Simulation summary

We ran optB86b-vdW on SnSeTe in C2/m, no. 12 and found that its average DOS within approximately ±0.2 eV of the Fermi level is 0.443 states/eV per atom. We ran TASK on Y3Zn2Ga(110) surface in P4/mmm, no. 123 (9.9 Å thin film) and found that its average DOS within approximately ±0.2 eV of the Fermi level is 0.819 states/eV per atom. When BaIr2In5(100) surface in Immm, no. 71 (8.7 Å thin film) is calculated with HSE, the average DOS within approximately ±0.2 eV of the Fermi level is 0.503 states/eV per atom. We ran LDA on Y2Mo2Ge2C in C2/m and found that its average DOS within approximately ±0.2 eV of the Fermi level is 0.293 states/eV per atom. When Pd3Se(110) surface in Cmcm, no. 63 (9.1 Å thin film) is calculated with BLYP, the average DOS within approximately ±0.2 eV of the Fermi level is 0.664 states/eV per atom. We ran r2SCAN+SOC on ScZrZn2(110) surface in P4/mmm, no. 123 (9.2 Å thin film) and found that its average DOS within approximately ±0.2 eV of the Fermi level is 0.832 states/eV per atom. We ran r²SCAN on the (110) surface of Co2Hf3Si4 in C2/m (14.2 Å film) and found that its average DOS within approximately ±0.2 eV of the Fermi level is 0.584 states/eV per atom. We ran r2SCAN+rVV10 on a sheet of MnGeSe4 in P2/m (1 layer) and found that its average DOS within approximately ±0.2 eV of the Fermi level is 0.174 states/eV per atom, its spin polarization around the Fermi energy is 0.28 % and its maximum spin magnetic moment on a single atom is 3.202 μB. When VRh2Ga in I4/mmm is calculated with SOGGA, the average DOS within approximately ±0.2 eV of the Fermi level is 0.901 states/eV per atom, the average vF is 2.398 10⁵ m/s, the spin polarization around the Fermi energy is 44.40 % and the maximum spin magnetic moment on a single atom is 0.358 μB. When the (11-20) surface of InAuCuBi in P3m1 (4.3 Å film) is calculated with LDA (remark: doubtful), the average DOS within approximately ±0.2 eV of the Fermi level is 0.580 states/eV per atom. We ran GGA-PBEsol on V5Al in Cmmm, no. 65 and found that its average DOS within approximately ±0.2 eV of the Fermi level is 0.981 states/eV per atom, its Voigt–Reuss–Hill shear modulus is 64.59 GPa, its E_Hill is 172.9 GPa, its Poisson's ratio (Voigt–Reuss–Hill average) is 0.339, its longitudinal sound speed in the polycrystalline material is 6.720 km/s and its polycrystalline transverse sound velocity is 3.319 km/s. When Cr2Rh3Zn(101) surface in P4/mmm, no. 123 (11.3 Å thin film) is calculated with optB86b-vdW (remark: doubtful), the average DOS within approximately ±0.2 eV of the Fermi level is 1.086 states/eV per atom, the spin polarization around the Fermi energy is 41.76 % and the maximum spin magnetic moment on a single atom is 2.250 μB. We ran GGA-PBEsol on a (100)-oriented slab of Sr2ZnPAs (around 14 Å in thickness, indices relative to the ordered structure's axes, outermost P exchanged for Bi) and found that its average DOS within approximately ±0.2 eV of the Fermi level is 0.321 states/eV per atom. When MgIn2P2(10-10) surface in P6_3/mmc, no. 194 (10.2 Å thin film) is calculated with HSE, the average DOS within approximately ±0.2 eV of the Fermi level is 0.502 states/eV per atom. When Au5Ag(10-10) surface in P-62m, no. 189 (8.6 Å thin film) is calculated with GGA-PBEsol, the average DOS within approximately ±0.2 eV of the Fermi level is 0.286 states/eV per atom. We ran r²SCAN on the (10-10) face of Fe2Si (diiron silicide) in P-62m, no. 189 (22.2 Å thin film) and found that its average DOS within approximately ±0.2 eV of the Fermi level is 0.455 states/eV per atom, its spin polarization around the Fermi energy is -52.96 % and its maximum spin magnetic moment on a single atom is 2.760 μB. We ran optB88-vdW on Nb2MoGa2 in P4/mbm, no. 127 and found that its average DOS within approximately ±0.2 eV of the Fermi level is 0.377 states/eV per atom. When an ultrathin sheet of ZrTe2 (zirconium ditelluride) in P6_3mc, no. 186 (1-layer) is calculated with HSE12s, the average DOS within approximately ±0.2 eV of the Fermi level is 0.162 states/eV per atom. We ran HSE on the (001) surface of Sc2NiCu6 in C2/m (11.2 Å film) and found that its average DOS within approximately ±0.2 eV of the Fermi level is 0.402 states/eV per atom. When CaInF6(001) surface in Fm-3m, no. 225 (8.6 Å thin film) is calculated with HSE, the average DOS within approximately ±0.2 eV of the Fermi level is 1.874 states/eV per atom. We ran LDA on the (100) face of Ca2CuO3 (dicalcium cuprate) in Immm, no. 71 (9.7 Å thin film) and found that its average DOS within approximately ±0.2 eV of the Fermi level is 0.208 states/eV per atom. We ran r²SCAN on NiCu(001) surface in I4_1/amd, no. 141 (5.2 Å thin film) and found that its average DOS within approximately ±0.2 eV of the Fermi level is 0.835 states/eV per atom, its spin polarization around the Fermi energy is -73.24 % and its maximum spin magnetic moment on a single atom is 0.793 μB. When a (001)-oriented slab of Rh (rhodium) (approximately 9 Å thick, with Ni on the outermost Rh sites) is calculated with LDA, the average DOS within approximately ±0.2 eV of the Fermi level is 1.724 states/eV per atom, the spin polarization around the Fermi energy is -15.17 % and the maximum spin magnetic moment on a single atom is 0.560 μB. When a (10-10) film of Hf6Sb2As (about 13 Å thick (on the ordered crystal's own axes), with Ti for the outermost Hf) is calculated with GGA-PBEsol, the average DOS within approximately ±0.2 eV of the Fermi level is 0.784 states/eV per atom, the spin polarization around the Fermi energy is -0.01 % and the maximum spin magnetic moment on a single atom is 0.068 μB. When Ta3Mo8(001) surface in C2/m, no. 12 (11.9 Å thin film) is calculated with HSE, the average DOS within approximately ±0.2 eV of the Fermi level is 0.578 states/eV per atom. When Ta2NbGe2(100) surface in P4/mbm, no. 127 (10.2 Å thin film) is calculated with r²SCAN, the average DOS within approximately ±0.2 eV of the Fermi level is 0.551 states/eV per atom. When PtNi3Si4(010) surface in P2_1/m, no. 11 (5.1 Å thin film) is calculated with r²SCAN, the average DOS within approximately ±0.2 eV of the Fermi level is 0.427 states/eV per atom. When WMo2Ge4Si2(110) surface in Fmm2, no. 42 (8.0 Å thin film) is calculated with HSE, the average DOS within approximately ±0.2 eV of the Fermi level is 0.347 states/eV per atom. When a (110)-oriented slab of Sr2PdAg (roughly 13 angstroms thick) is calculated with GAM (remark: doubtful), the average DOS within approximately ±0.2 eV of the Fermi level is 0.491 states/eV per atom. When La3Pt2Si4 in C2/m, no. 12 is calculated with OFR2, the average DOS within approximately ±0.2 eV of the Fermi level is 0.542 states/eV per atom. When VRh3 in Pm-3m, no. 221 is calculated with MVS, the average DOS within approximately ±0.2 eV of the Fermi level is 0.625 states/eV per atom and the average vF is 4.890 10⁵ m/s. We ran BEEF-vdW on B2 SmRh and found that its average DOS within approximately ±0.2 eV of the Fermi level is 5.497 states/eV per atom, its average vF is 0.914 10⁵ m/s, its spin polarization around the Fermi energy is 90.27 % and its maximum spin magnetic moment on a single atom is 5.430 μB.